Calculated properties

ordered Cd₂Si₀.₅Ge₀.₅O₄ (No. 216), keeping the Zn₄SiGeO₈ lattice
functional: DD-r²SCANH
calculated smallest direct gap: 5.201 eV

Mg₇S₂Se₃Te₂ (No. 160), under biaxial strain of -1% in the (0001) plane
functional: HSE
calculated smallest direct gap: 2.157 eV

sodium lead tin chloride (Na₂PbSnCl₆) (No. 146), uniaxial [0001] strain of -2%
functional: AM05
calculated smallest direct gap: 3.140 eV

Sb₂Se₂Te (No. 166), -3% axial strain along [0001] at fixed cross-section
functional: mTASK
calculated smallest direct gap: 0.599 eV

ZrGeO₄ (No. 65), uniaxial [100] strain of -1.5%
functional: TASK
calculated smallest direct gap: 2.772 eV

lithium aluminum tin sulfide (LiAlSnS₄) (No. 82)
functional: HISS
calculated smallest direct gap: 4.395 eV

AuCuTlRbI₄ (No. 5)
functional: TASK
calculated smallest direct gap: 3.272 eV

ordered Cd₀.₅Mg₀.₅S₀.₅Se₀.₅ (No. 156)
functional: HSE
calculated smallest direct gap: 2.277 eV